Relaxed structures from a DFT study of these cases:
- a Ga dangling bond (backed by three N) with added SH near the interface of SiO2 on the polar faces of GaN
- a Ga dangling bond (backed by three N) near the interface of SiO2 on the polar faces of GaN

They can include metastable forms and reference structures, such as a clean host or a free molecule. Learned potentials proposed many of the starting structures, and made any amorphous part.

A periodic cell (Ga79H6N75O73SSi33), relaxed in r2SCAN:
267
Lattice="11.4786 0 0 -0.4415 11.4701 0 0.483 -0.349 25.1699" pbc="T T T"
N 2.271 8.865 0.435
N 8.439 7.223 0.496
N 4.568 11.126 0.594
N 9.351 4.202 0.697
N 6.223 4.901 0.743
N 3.197 5.753 0.714
N 0.09 6.497 0.714
N 5.389 8.026 0.68
N 1.858 0.476 0.846
N 0.982 3.489 0.845
N 10.682 9.582 0.82
N 7.694 10.363 0.819
N 10.284 1.208 0.902
N 7.165 1.942 0.891
N 4.082 2.746 0.965
Ga 10.226 7.754 1.248
Ga 4.047 9.362 1.213
Ga 3.693 0.902 1.337
Ga 7.986 5.456 1.264
Ga 1.852 7.077 1.264
Ga 7.174 8.562 1.319
Ga 0.998 10.107 1.322
Ga 6.734 0.126 1.372
Ga 8.944 2.45 1.43
Ga 2.734 4.018 1.438
Ga 11.092 4.757 1.361
Ga 4.97 6.221 1.373
Ga 0.535 1.724 1.494
Ga 5.852 3.207 1.526
Ga 9.422 10.905 1.482
N 1.865 7.063 3.245
N 10.215 7.795 3.236
N 4.06 9.334 3.215
N 6.72 0.139 3.333
N 3.651 0.913 3.319
N 11.111 4.743 3.317
N 8.021 5.52 3.255
N 4.952 6.276 3.315
N 7.155 8.555 3.272
N 0.99 10.088 3.279
N 0.551 1.7 3.412
N 8.913 2.46 3.381
N 5.836 3.216 3.439
N 2.735 4.001 3.369
N 9.379 10.864 3.405
Ga 1.885 0.4 3.95
Ga 0.084 6.544 3.899
Ga 8.471 7.284 3.936
Ga 5.382 8.067 3.927
Ga 2.317 8.83 3.927
Ga 10.705 9.56 3.936
Ga 10.251 1.191 4.006
Ga 7.153 1.918 4.005
Ga 4.052 2.701 4.001
Ga 0.968 3.497 3.993
Ga 9.336 4.263 3.958
Ga 6.28 5.021 3.991
Ga 3.182 5.793 3.955
Ga 7.597 10.333 3.967
Ga 4.511 11.099 3.951
N 1.87 0.406 5.897
N 10.244 1.186 5.947
N 7.13 1.933 5.941
N 0.968 3.486 5.923
N 9.325 4.269 5.909
N 6.262 5.028 5.944
N 3.19 5.787 5.904
N 0.085 6.543 5.87
N 8.465 7.301 5.899
N 5.391 8.064 5.904
N 2.318 8.835 5.888
N 10.707 9.578 5.886
N 7.588 10.338 5.923
N 4.51 11.109 5.915
N 4.045 2.718 5.953
Ga 0.556 1.687 6.535
Ga 8.896 2.471 6.522
Ga 11.107 4.75 6.516
Ga 1.858 7.05 6.517
Ga 10.231 7.812 6.532
Ga 0.985 10.104 6.538
Ga 9.369 10.844 6.522
Ga 6.714 0.148 6.573
Ga 3.623 0.916 6.553
Ga 5.824 3.237 6.568
Ga 2.721 4.018 6.562
Ga 8.014 5.54 6.599
Ga 4.938 6.295 6.6
Ga 7.149 8.564 6.587
Ga 4.079 9.332 6.568
N 8.871 2.469 8.447
N 6.721 0.16 8.534
N 3.624 0.93 8.504
N 0.564 1.674 8.48
N 5.815 3.253 8.521
N 2.696 4.038 8.509
N 11.097 4.719 8.453
N 1.856 7.051 8.456
N 10.223 7.827 8.484
N 4.092 9.338 8.538
N 0.993 10.121 8.494
N 9.377 10.842 8.463
N 7.994 5.548 8.569
N 4.926 6.296 8.582
N 7.154 8.569 8.563
Ga 10.226 1.198 8.988
Ga 0.075 6.52 9.019
Ga 4.022 2.751 9.087
Ga 0.947 3.457 9.136
Ga 9.324 4.231 9.1
Ga 2.293 8.822 9.1
Ga 10.72 9.598 9.142
Ga 4.508 11.145 9.146
Ga 1.878 0.417 9.19
Ga 7.13 1.966 9.151
Ga 3.145 5.801 9.227
Ga 8.494 7.318 9.239
Ga 5.406 8.06 9.244
Ga 7.631 10.362 9.168
Ga 6.229 5.012 9.256
N 10.189 1.228 10.867
N 0.056 6.473 10.899
N 3.966 2.796 10.98
N 9.3 4.206 11.03
N 2.309 8.819 11.026
N 7.098 1.975 11.113
N 0.891 3.402 11.12
N 10.781 9.621 11.115
N 7.698 10.39 11.12
N 4.504 11.167 11.138
N 1.913 0.438 11.201
N 3.105 5.826 11.207
N 8.52 7.323 11.243
N 6.19 4.996 11.274
N 5.413 8.094 11.276
Ga 11.063 4.734 11.528
Ga 4.023 9.38 11.567
Ga 9.506 10.954 11.608
Ga 6.76 0.176 11.732
Ga 3.703 1.058 11.746
Ga 0.421 1.571 11.652
Ga 8.895 2.431 11.685
Ga 1.714 7.098 11.724
Ga 10.377 7.807 11.749
Ga 5.697 3.146 11.76
Ga 2.649 3.996 11.808
Ga 8.019 5.486 11.755
Ga 7.226 8.646 11.91
Ga 1.078 10.089 11.893
Ga 4.868 6.296 11.974
O 11.098 0.349 13.119
O 4.884 2.054 13.241
H 2.577 3.878 13.33
O 11.017 5.103 13.419
O 2.108 10.171 13.43
O 6.744 -0.053 13.499
O 9.131 2.045 13.454
O 8.334 5.132 13.499
S 0.396 7.774 13.525
H 0.06 6.001 13.573
O 7.351 8.967 13.703
O 4.837 6.26 13.804
Si 9.985 0.916 14.227
Si 9.642 5.204 14.381
Si 7.17 10.418 14.409
O 8.662 11.083 14.641
O 3.192 8.036 14.738
Si 4.972 2.418 14.847
O 6.126 3.581 14.93
Si 2.589 9.547 14.855
Si 3.95 6.639 15.097
O 3.841 10.518 15.095
O 9.73 6.595 15.226
O 3.505 2.936 15.317
O 2.778 5.503 15.309
O 9.852 3.995 15.382
O 10.741 1.543 15.517
O 5.43 1.233 15.837
O 0.933 3.549 15.791
O 6.351 10.38 15.818
Si 2.483 4.032 15.937
O 7.475 5.721 16.04
Si 10.909 3.04 16.127
O 1.571 9.593 16.11
Si 4.928 11.101 16.104
Si 6.831 4.216 16.249
Si 8.652 6.819 16.417
O 4.805 6.779 16.512
O 8.367 8.416 16.613
O 7.861 3.157 16.904
O 10.596 9.856 16.866
O 5.635 4.437 17.321
Si 0.629 9.578 17.416
O 2.723 4.115 17.506
Si 9.129 9.566 17.5
O 4.392 10.769 17.586
O 10.394 3.091 17.676
Si 5.324 5.945 17.839
O 8.224 10.894 17.761
O 9.22 6.355 17.861
Si 8.837 3.089 18.206
O 0.679 8.155 18.227
O 1.102 10.767 18.437
O 6.687 6.418 18.639
Si 2.836 4.866 18.91
O 4.129 5.855 18.919
O 8.596 1.73 19.022
O 9.47 9.067 19.011
Si 4.979 -0.234 19.125
Si 8.103 0.202 19.097
Si 8.206 5.931 19.065
O 8.411 4.322 19.186
O 1.53 5.779 19.168
O 6.524 0.163 19.285
O 4.115 1.121 19.352
Si 1.058 7.275 19.552
O 3.014 3.65 19.938
Si 1.3 -0.155 19.956
O 4.096 9.977 20.065
O 1.712 1.396 20.18
Si 3.192 2.089 20.282
O 2.297 8.018 20.272
Si 9.568 10.014 20.338
O 10.789 11.066 20.311
O 8.644 6.635 20.445
O 8.251 10.93 20.414
O 11.282 7.055 20.58
Si 2.899 9.349 20.967
O 1.736 10.472 21.015
Si 9.852 7.316 21.288
O 9.689 8.914 21.494
O 3.93 2.198 21.709
O 5.335 0.042 22.329
O 3.236 8.933 22.505
Si 4.82 1.473 22.824
O 9.682 6.721 22.815
O 5.741 8.958 23.393
O 4.901 4.463 23.507
O 11.058 4.574 23.543
O 1.091 7.652 23.504
O 6.036 2.235 23.588
O 9.751 2.232 23.614
O 8.347 4.418 23.622
O 2.312 5.056 23.552
O 6.976 6.572 23.642
O 1.106 1.207 23.726
O 7.772 -0.243 23.786
O 4.276 6.907 23.791
O 8.346 8.643 23.776
Si 2.252 8.71 23.792
Ga 5.587 10.694 23.772
O 9.902 10.669 23.811
Ga 0.742 5.899 23.926
Si 8.535 7.056 23.916
O 1.598 10.208 23.864
O 3.689 1.017 23.965
Si 9.772 3.771 24.043
Ga 6.589 4.009 23.967
Ga 10.839 0.907 24.099
Si 3.762 5.387 24.086
Si 5.731 7.559 24.078
Si 8.435 10.174 24.216
Si 2.286 0.283 24.256
H 7.614 1.566 25.035
H 1.476 3.089 24.991
H 11.114 9.354 24.973
H 4.647 2.431 25.12

A periodic cell (Ga79H6N75O73SSi33, charge +1, net moment 1 μB), relaxed in r2SCAN:
267
Lattice="11.4786 0 0 -0.4415 11.4701 0 0.483 -0.349 25.1699" pbc="T T T"
N 2.288 8.85 0.438
N 8.446 7.204 0.513
N 4.58 11.112 0.604
N 9.365 4.184 0.702
N 6.234 4.883 0.748
N 3.207 5.736 0.717
N 0.103 6.483 0.715
N 5.397 8.011 0.686
N 1.871 0.461 0.849
N 0.993 3.47 0.85
N 10.694 9.563 0.827
N 7.707 10.353 0.843
N 10.299 1.19 0.908
N 7.18 1.926 0.898
N 4.091 2.725 0.969
Ga 4.057 9.347 1.215
Ga 3.702 0.883 1.343
Ga 7.998 5.434 1.265
Ga 1.865 7.064 1.261
Ga 10.238 7.736 1.251
Ga 7.182 8.549 1.322
Ga 1.013 10.09 1.316
Ga 6.743 0.113 1.38
Ga 8.96 2.432 1.431
Ga 2.745 3.999 1.435
Ga 11.106 4.742 1.358
Ga 4.981 6.204 1.37
Ga 0.548 1.705 1.498
Ga 5.862 3.187 1.522
Ga 9.439 10.89 1.49
N 10.23 7.775 3.246
N 4.069 9.316 3.221
N 6.729 0.119 3.344
N 3.658 0.89 3.331
N 11.126 4.724 3.322
N 8.036 5.495 3.259
N 4.963 6.256 3.315
N 1.876 7.046 3.252
N 7.167 8.536 3.28
N 1.001 10.069 3.283
N 0.563 1.678 3.422
N 8.929 2.436 3.388
N 5.845 3.191 3.439
N 2.745 3.978 3.372
N 9.397 10.844 3.417
Ga 3.193 5.771 3.945
Ga 0.099 6.522 3.899
Ga 8.484 7.261 3.928
Ga 5.39 8.049 3.916
Ga 2.327 8.814 3.926
Ga 10.721 9.54 3.94
Ga 1.892 0.377 3.959
Ga 10.267 1.17 4.016
Ga 7.167 1.899 4.002
Ga 4.061 2.678 3.997
Ga 0.979 3.474 3.993
Ga 9.352 4.239 3.954
Ga 6.291 4.996 3.974
Ga 7.613 10.315 3.962
Ga 4.521 11.078 3.954
N 1.873 0.377 5.92
N 7.146 1.91 5.944
N 0.975 3.458 5.932
N 9.345 4.239 5.912
N 6.274 4.998 5.928
N 3.202 5.76 5.9
N 0.102 6.518 5.885
N 8.478 7.274 5.899
N 5.396 8.046 5.898
N 2.325 8.822 5.899
N 10.724 9.554 5.901
N 7.609 10.321 5.924
N 4.519 11.085 5.927
N 10.262 1.159 5.968
N 4.051 2.689 5.955
Ga 8.911 2.444 6.523
Ga 5.832 3.21 6.549
Ga 11.121 4.724 6.518
Ga 1.882 7.033 6.502
Ga 10.242 7.788 6.524
Ga 9.388 10.816 6.532
Ga 6.729 0.124 6.561
Ga 3.628 0.889 6.552
Ga 0.57 1.666 6.555
Ga 2.728 3.99 6.552
Ga 8.025 5.504 6.573
Ga 4.957 6.268 6.566
Ga 7.159 8.545 6.555
Ga 4.086 9.308 6.568
Ga 0.992 10.078 6.563
N 1.901 7.037 8.449
N 6.735 0.129 8.526
N 3.619 0.896 8.514
N 0.581 1.659 8.52
N 8.89 2.44 8.456
N 5.815 3.217 8.505
N 2.695 4.005 8.507
N 11.11 4.703 8.474
N 7.998 5.5 8.543
N 4.956 6.266 8.544
N 10.229 7.794 8.493
N 7.162 8.553 8.527
N 9.405 10.805 8.49
N 4.095 9.309 8.56
N 0.993 10.087 8.555
Ga 10.24 1.167 9.003
Ga 0.121 6.509 8.968
Ga 7.137 1.938 9.127
Ga 4.025 2.72 9.068
Ga 9.332 4.206 9.101
Ga 2.306 8.795 9.133
Ga 4.521 11.127 9.127
Ga 1.884 0.394 9.22
Ga 0.952 3.446 9.17
Ga 6.234 4.972 9.226
Ga 3.191 5.761 9.178
Ga 8.465 7.274 9.167
Ga 5.432 8.022 9.201
Ga 10.72 9.548 9.182
Ga 7.645 10.334 9.156
N 10.206 1.179 10.883
N 0.166 6.51 10.853
N 3.958 2.759 10.962
N 9.305 4.19 11.043
N 7.097 1.946 11.083
N 3.191 5.767 11.141
N 2.333 8.791 11.121
N 7.714 10.359 11.107
N 4.508 11.142 11.124
N 0.874 3.421 11.207
N 6.178 4.947 11.244
N 8.453 7.259 11.154
N 5.456 8.048 11.231
N 1.91 0.406 11.287
N 10.772 9.491 11.251
Ga 11.047 4.801 11.546
Ga 4.105 9.335 11.489
Ga 10.273 7.622 11.577
Ga 6.777 0.151 11.706
Ga 3.727 1.043 11.746
Ga 0.404 1.563 11.705
Ga 8.892 2.4 11.661
Ga 5.698 3.111 11.732
Ga 7.977 5.436 11.749
Ga 1.841 6.999 11.664
Ga 9.505 10.908 11.665
Ga 2.685 3.976 11.807
Ga 7.241 8.622 11.887
Ga 1.07 10.063 11.934
Ga 4.913 6.27 11.962
O 10.512 5.993 13.001
O 10.988 0.327 13.164
O 4.88 2.04 13.218
H 2.683 3.963 13.339
O 8.975 2.003 13.43
O 6.679 -0.152 13.455
O 8.118 5.267 13.546
O 7.439 8.947 13.676
O 1.537 9.781 13.679
O 4.869 6.41 13.791
S 1.148 6.698 13.898
H 0.548 7.908 13.942
Si 9.868 0.94 14.246
Si 9.525 5.536 14.248
Si 7.119 10.367 14.406
O 8.548 11.129 14.74
Si 4.983 2.41 14.824
O 6.066 3.636 14.886
O 3.205 8.063 14.903
O 10.127 4.233 14.951
Si 2.458 9.522 14.975
O 3.624 10.641 14.983
Si 4.07 6.689 15.163
O 9.624 6.815 15.239
O 10.666 1.694 15.435
O 3.521 2.857 15.359
O 3.028 5.449 15.418
O 1.012 3.6 15.657
O 6.168 10.241 15.726
O 5.495 1.201 15.755
Si 10.936 3.223 15.922
Si 2.555 3.999 15.977
O 7.426 5.813 16.034
Si 4.812 11.086 16.011
Si 6.801 4.297 16.178
O 1.582 9.546 16.313
Si 8.557 6.938 16.447
O 4.92 6.872 16.557
O 7.918 3.269 16.72
O 8.233 8.515 16.661
O 10.548 9.852 16.85
O 5.636 4.466 17.296
O 10.386 3.354 17.453
Si 0.535 9.584 17.527
Si 9.069 9.643 17.499
O 4.287 10.806 17.509
O 2.626 4.059 17.563
O 8.158 10.967 17.684
Si 5.33 5.962 17.871
O 9.175 6.46 17.861
Si 8.862 3.192 18.049
O 0.566 8.155 18.308
O 0.953 10.794 18.533
O 6.665 6.426 18.701
O 8.64 1.809 18.831
Si 2.788 4.866 18.94
O 4.085 5.849 18.881
Si 4.927 -0.173 19.047
Si 8.062 0.311 19.001
O 9.431 9.191 19.017
O 8.409 4.356 19.09
Si 8.201 5.965 19.07
O 6.471 0.283 19.15
O 1.5 5.803 19.22
O 4.039 1.164 19.295
Si 1.035 7.302 19.614
O 2.985 3.679 19.993
O 4.079 10.046 20.019
Si 1.238 -0.122 20.061
O 2.306 8.066 20.248
O 1.675 1.426 20.253
Si 3.164 2.107 20.298
O 8.194 11.068 20.345
Si 9.482 10.1 20.371
O 8.659 6.62 20.459
O 10.742 11.103 20.486
O 11.28 7.136 20.671
Si 2.913 9.392 20.956
O 1.739 10.501 21.057
Si 9.817 7.363 21.318
O 9.528 8.949 21.489
O 3.964 2.181 21.693
O 5.356 0.027 22.332
O 3.26 8.942 22.484
Si 4.838 1.459 22.821
O 9.682 6.748 22.836
O 5.74 8.946 23.4
O 4.916 4.458 23.507
O 11.061 4.573 23.543
O 1.129 7.634 23.496
O 6.047 2.224 23.593
O 9.765 2.218 23.62
O 8.359 4.412 23.631
O 2.321 5.029 23.558
O 1.115 1.185 23.727
O 6.975 6.553 23.652
O 7.783 -0.255 23.804
O 4.272 6.899 23.797
O 8.324 8.627 23.824
Si 2.285 8.696 23.779
O 9.909 10.646 23.826
Ga 5.599 10.682 23.778
Ga 0.757 5.888 23.921
Si 8.53 7.042 23.939
O 1.62 10.188 23.873
O 3.7 1.006 23.958
Si 9.785 3.759 24.045
Ga 6.6 3.997 23.966
Ga 10.85 0.888 24.1
Si 3.77 5.372 24.086
Si 5.733 7.546 24.082
Si 8.441 10.161 24.24
Si 2.301 0.267 24.256
H 7.63 1.546 25.042
H 1.487 3.068 24.996
H 11.123 9.337 24.98
H 4.655 2.404 25.124

A periodic cell (Ga79H6N75O73SSi33, charge +1, net moment 1 μB), relaxed in r2SCAN:
267
Lattice="11.4786 0 0 -0.4415 11.4701 0 0.483 -0.349 25.1699" pbc="T T T"
N 2.29 8.877 0.442
N 8.449 7.235 0.515
N 4.585 11.139 0.6
N 9.368 4.215 0.704
N 6.238 4.914 0.749
N 3.212 5.765 0.722
N 0.106 6.51 0.721
N 5.401 8.04 0.691
N 10.7 9.594 0.827
N 7.712 10.378 0.835
N 1.879 0.491 0.851
N 10.304 1.219 0.908
N 7.184 1.956 0.895
N 0.999 3.503 0.851
N 4.099 2.757 0.967
Ga 4.063 9.377 1.217
Ga 3.712 0.915 1.34
Ga 8.002 5.465 1.268
Ga 1.868 7.091 1.266
Ga 10.243 7.767 1.252
Ga 7.186 8.578 1.327
Ga 1.018 10.121 1.321
Ga 6.75 0.142 1.374
Ga 8.963 2.462 1.43
Ga 2.752 4.03 1.44
Ga 11.109 4.77 1.363
Ga 4.986 6.234 1.376
Ga 0.554 1.737 1.495
Ga 5.869 3.219 1.526
Ga 9.442 10.918 1.487
N 10.238 7.811 3.246
N 4.079 9.351 3.225
N 6.739 0.156 3.34
N 3.672 0.929 3.327
N 11.133 4.76 3.325
N 8.043 5.534 3.262
N 4.972 6.292 3.322
N 1.885 7.081 3.252
N 7.175 8.571 3.282
N 1.012 10.104 3.284
N 0.573 1.716 3.418
N 8.936 2.475 3.386
N 5.856 3.231 3.442
N 2.756 4.017 3.376
N 9.403 10.879 3.414
Ga 1.906 0.415 3.949
Ga 0.107 6.56 3.9
Ga 8.494 7.299 3.933
Ga 5.401 8.084 3.926
Ga 2.338 8.846 3.93
Ga 10.729 9.576 3.938
Ga 10.274 1.208 4.005
Ga 7.176 1.935 4.001
Ga 4.073 2.717 3.998
Ga 0.989 3.512 3.993
Ga 9.359 4.278 3.957
Ga 6.301 5.036 3.985
Ga 3.201 5.811 3.953
Ga 7.619 10.35 3.963
Ga 4.532 11.115 3.953
N 1.894 0.422 5.905
N 7.157 1.952 5.942
N 0.991 3.503 5.931
N 9.353 4.287 5.915
N 6.288 5.046 5.943
N 3.211 5.809 5.909
N 0.114 6.561 5.88
N 8.494 7.319 5.903
N 5.414 8.084 5.91
N 2.341 8.854 5.902
N 10.736 9.597 5.897
N 7.615 10.359 5.924
N 4.534 11.126 5.926
N 10.271 1.205 5.953
N 4.07 2.737 5.956
Ga 3.647 0.937 6.546
Ga 0.582 1.704 6.532
Ga 8.923 2.489 6.516
Ga 11.133 4.771 6.514
Ga 1.883 7.072 6.523
Ga 10.26 7.83 6.527
Ga 1.012 10.123 6.543
Ga 9.395 10.863 6.518
Ga 6.742 0.168 6.563
Ga 5.851 3.256 6.556
Ga 2.746 4.038 6.552
Ga 8.041 5.557 6.59
Ga 4.964 6.31 6.586
Ga 7.177 8.585 6.571
Ga 4.102 9.349 6.569
N 8.902 2.489 8.447
N 6.752 0.181 8.53
N 3.649 0.956 8.508
N 0.595 1.692 8.489
N 5.846 3.274 8.516
N 2.723 4.063 8.505
N 11.127 4.745 8.464
N 1.884 7.078 8.479
N 10.258 7.847 8.49
N 1.025 10.143 8.518
N 9.408 10.863 8.467
N 8.025 5.568 8.569
N 4.956 6.31 8.574
N 7.187 8.593 8.55
N 4.117 9.354 8.558
Ga 10.254 1.218 8.985
Ga 0.104 6.543 9.025
Ga 7.16 1.987 9.138
Ga 4.053 2.78 9.068
Ga 0.979 3.477 9.121
Ga 9.352 4.248 9.091
Ga 2.32 8.845 9.119
Ga 10.744 9.62 9.136
Ga 4.539 11.174 9.125
Ga 1.911 0.444 9.188
Ga 6.26 5.031 9.241
Ga 3.18 5.821 9.215
Ga 8.521 7.343 9.214
Ga 5.45 8.067 9.213
Ga 7.66 10.384 9.157
N 10.22 1.249 10.869
N 0.089 6.499 10.928
N 3.999 2.839 10.964
N 9.338 4.226 11.03
N 7.126 1.999 11.104
N 0.926 3.421 11.115
N 2.347 8.854 11.089
N 10.812 9.638 11.122
N 7.727 10.414 11.113
N 4.529 11.194 11.123
N 3.145 5.85 11.203
N 8.554 7.356 11.219
N 5.469 8.091 11.249
N 1.955 0.472 11.254
N 6.23 5.022 11.274
Ga 11.1 4.747 11.506
Ga 4.114 9.384 11.482
Ga 0.439 1.598 11.645
Ga 9.524 10.975 11.621
Ga 6.791 0.199 11.714
Ga 3.76 1.111 11.738
Ga 8.92 2.45 11.684
Ga 5.735 3.178 11.74
Ga 8.059 5.522 11.719
Ga 1.764 7.103 11.728
Ga 10.39 7.835 11.716
Ga 2.684 4.022 11.79
Ga 7.263 8.671 11.896
Ga 1.088 10.14 11.866
Ga 4.908 6.314 11.975
O 11.018 0.316 13.136
O 4.872 2.075 13.214
H 2.541 3.937 13.318
O 6.696 -0.061 13.473
O 9.095 2.055 13.459
O 11.103 5.024 13.459
O 8.457 5.276 13.46
S 0.412 7.686 13.579
O 1.561 9.898 13.641
O 7.368 8.983 13.689
O 4.829 6.277 13.804
H 0.364 4.656 13.983
Si 9.923 0.913 14.244
Si 9.698 5.256 14.416
Si 7.104 10.415 14.409
O 8.561 11.128 14.718
Si 4.956 2.433 14.821
O 3.204 8.057 14.758
O 6.132 3.575 14.9
Si 2.462 9.494 14.937
O 3.626 10.615 14.956
Si 3.955 6.651 15.107
O 3.491 2.964 15.291
O 2.767 5.523 15.313
O 9.795 6.614 15.295
O 9.844 4.012 15.381
O 10.732 1.552 15.501
O 0.894 3.609 15.68
O 6.169 10.308 15.744
O 5.374 1.217 15.785
Si 2.469 4.047 15.926
O 7.495 5.709 16.006
Si 4.771 11.088 16.013
Si 10.888 3.038 16.124
Si 6.831 4.213 16.225
O 1.602 9.485 16.285
Si 8.649 6.813 16.438
O 4.805 6.777 16.517
O 8.329 8.4 16.607
O 7.858 3.152 16.876
O 10.572 9.817 16.853
O 5.617 4.425 17.278
O 2.624 4.084 17.501
Si 0.564 9.541 17.509
Si 9.095 9.557 17.484
O 4.219 10.758 17.491
O 10.384 3.077 17.67
O 8.171 10.875 17.7
Si 5.298 5.917 17.84
O 9.19 6.344 17.886
Si 8.813 3.065 18.196
O 0.585 8.127 18.317
O 0.995 10.761 18.499
O 6.657 6.375 18.648
Si 2.778 4.832 18.913
O 4.084 5.803 18.891
Si 4.877 -0.253 19.035
Si 8.023 0.171 19.031
O 8.541 1.696 18.977
O 9.434 9.082 19.001
O 6.436 0.12 19.136
Si 8.178 5.901 19.085
O 8.39 4.29 19.18
O 1.482 5.75 19.189
O 4.04 1.112 19.298
Si 1.019 7.239 19.613
O 2.952 3.614 19.928
Si 1.218 -0.176 20.029
O 4.007 9.981 20.01
O 1.677 1.359 20.261
Si 3.156 2.059 20.287
O 2.285 7.969 20.293
Si 9.483 10.013 20.343
O 8.145 10.904 20.362
O 10.698 11.076 20.381
O 8.615 6.597 20.465
O 11.255 7.03 20.648
Si 2.86 9.327 20.963
O 1.653 10.402 21.045
Si 9.809 7.302 21.312
O 9.597 8.898 21.484
O 3.958 2.186 21.676
O 5.349 0.041 22.325
O 3.246 8.935 22.495
Si 4.838 1.477 22.812
O 9.669 6.723 22.84
O 5.744 8.967 23.4
O 4.91 4.471 23.515
O 11.07 4.587 23.547
O 1.106 7.665 23.514
O 6.051 2.244 23.576
O 9.767 2.24 23.624
O 8.358 4.424 23.633
O 2.322 5.062 23.561
O 1.121 1.212 23.729
O 6.977 6.576 23.66
O 7.786 -0.233 23.797
O 4.281 6.919 23.802
Si 2.273 8.717 23.794
O 8.343 8.65 23.805
Ga 5.602 10.705 23.773
O 9.915 10.672 23.818
Ga 0.754 5.911 23.928
Si 8.531 7.064 23.943
O 1.628 10.218 23.875
O 3.704 1.036 23.956
Si 9.786 3.781 24.047
Ga 6.599 4.016 23.966
Ga 10.855 0.913 24.101
Si 3.773 5.396 24.093
Si 5.736 7.571 24.088
Si 8.448 10.184 24.231
Si 2.307 0.296 24.259
H 7.635 1.579 25.038
H 1.493 3.105 24.997
H 11.13 9.366 24.98
H 4.66 2.44 25.122
